{"compound": "amorphous Ga-Zn oxide (Ga:Zn = 2:1)", "system": "O atom (bonded to 3 Ga; to 3 Ga and 1 Zn without the defect; 2.99 Å from the defect) at interstitial H (charge -1; as a hydroxyl; nearest metals Zn at 2.4 Å, Zn at 2.5 Å, Zn at 2.6 Å, Zn at 2.8 Å and Ga at 2.8 Å)", "method": "DFT-r2SCAN", "remark": "such values missed their lab check; a learned potential made the glass; metals trap two of the electrons, and in HSE06 such forms are almost never as stable as charge +1; includes a lasting rearrangement of the glass", "¹⁷O C_Q [MHz]": 3.82, "asymmetry parameter η of the electric field gradient tensor": 0.31}
{"compound": "amorphous HfO2 on amorphous InGa3Zn2O8", "system": "Hf atom (bonded to 7 O at 2.02 to 2.64 Å; 0.8 Å into the amorphous HfO2 from the interface) in a stack", "method": "r²SCAN ΔSCF on HSE06 geometries", "remark": "atoms' shifts narrowly missed their lab check; one small model of the interface; the frozen core made Hf's shifts 21% too large in test molecules", "Hf 4f core-level shift with respect to the mean binding energy in the a-HfO2 interior [eV]": 0.04}
{"compound": "cleavage of the YCl2(OH2)–Cl bond in gas-phase YCl3(OH2)", "method": "ωB97M-V//ωB97X-D3(BJ)", "remark": "not checked against measurements", "bond cleavage energy at 0 K [eV]": 5.64}
{"compound": "gaseous Hf(OMe)3(SMe)", "system": "name: (methanethiolato)trimethoxohafnium", "method": "ωB97X-D3(BJ)", "Hirshfeld charge on Hf [e]": 0.77, "lowest Hirshfeld charge on a single methoxo ligand [e]": -0.20, "max q_Hirshfeld(OMe ligand) [e]": -0.19, "Hirshfeld charge on the methanethiolato ligand [e]": -0.17}
{"compound": "interstitial H in amorphous In-Ga-Zn oxide (In:Ga:Zn = 10:1:1)", "system": "177-atom sample no. 1", "method": "HISS", "remark": "a learned potential made the glass; not checked against measurements", "thermodynamic transition level (+1/-1) below EC (most favorable site per charge state, only hydride configurations at q = -1) [eV]": -1.05, "trap depth below EC of the (+1/-1) level, with the energetically preferred site taken for each charge [eV]": -0.88}
{"compound": "the gas-phase dissociative electron attachment e⁻ + C2F3 → CF2C⁻ + F", "system": "parent molecule: trifluorovinyl radical", "method": "B2GP-PLYP-D3(BJ)//ωB97X-D3(BJ)", "remark": "not checked against measurements", "thermochemical threshold at 0 K [eV]": 2.16}
{"compound": "elementary step *Al(Me-amd)Cl2 → *Al(Me-amd)Cl + *Cl on Al3Sc(111) (Al/Sc-terminated)", "system": "Me-amd: N,N'-dimethylacetamidinate", "method": "optB88-vdW//rev-vdW-DF2", "remark": "the same calculation in rev-vdW-DF2 missed its lab check; an earlier saddle may be higher; the top lies below the separated reactants or products", "apparent activation barrier, referenced to the gas-phase reactant [eV]": -1.63}
{"compound": "Ge4Se3S", "space_group": "#2", "system": "F_S, ordered phase of the alloy", "method": "DD-RSH-CAM", "nearest-neighbour F–Ge distance, charge state +1 [Å]": 2.03, "Δr(F) from the lattice site, q = +1 [Å]": 0.75, "nearest-neighbour F–Ge distance, charge state -1 [Å]": 1.84, "Δr(F) from the lattice site, q = -1 [Å]": 0.74}